| compound | space group | case | theory | remark | formation energy [eV] |
|---|---|---|---|---|---|
| PbLa2I2 | P-3m1 | neutral antisite lead on the lanthanum sublattice, 35-atom supercell, elemental reference states | rVV10 | - | 2.0 |
| Ga3Cu8Ca3 | P-1 | neutral antisite copper on the gallium sublattice (4-fold site), 28-atom supercell, elemental reference states | r²SCAN | - | 0.7 |
| SnGe3Si6 | Cm | neutral silicon-site vacancy (site 6 of 6), 30-atom supercell, elemental reference states | r²SCAN | doubtful | 3.0 |
| Ga2In5P5As2 | Imm2 | neutral indium-site vacancy (site 3 of 5), 28-atom supercell, elemental reference states | HSE | doubtful: it includes the strain energy of another functional's geometry | 3.9 |
| Sc5SbTe5 | P-1 | neutral tellurium-site vacancy (site 2 of 3), 33-atom supercell, elemental reference states | r²SCAN | - | 3.9 |
| CoHfSi | P4/nmm | neutral hafnium-site vacancy, 24-atom supercell, elemental reference states | PET-OMat-S (machine-learned potential) | - | 3.8 |
| Au9Ag2Sn | P4/mmm | neutral Sn-on-Au antisite (site 3 of 4), 24-atom cell, from the pure elements | vdW-DF3-opt1 | doubtful: it includes the strain energy of another functional's geometry | -0.3 |
| YZrSe3 | P-1 | neutral Zr vacancy, 30-atom cell, from the pure elements | vdW-DF-C09 | doubtful: it includes the strain energy of another functional's geometry | 1.8 |
| In3Sc2YN6 | P4/mmm | neutral indium-site vacancy (site 1 of 2), 48-atom supercell, elemental reference states | PET-OMat-S (machine-learned potential) | - | 3.8 |
| Ga4InAsSb4 | Cm | neutral gallium-site vacancy (next to 1 As and 3 Sb), 30-atom supercell, elemental reference states | PET-OMat-S (machine-learned potential) | - | 2.1 |
| In2CuS2Se2 | C2 | neutral selenium-site vacancy, 35-atom supercell, elemental reference states | r2SCAN+D3(BJ)-ATM | doubtful: it includes the strain energy of another functional's geometry | 1.0 |
| Mo4S5Se3 | P3m1 | neutral selenium-site vacancy (site 3 of 3), 36-atom supercell, elemental reference states | r2SCAN+D3(BJ) | - | 2.8 |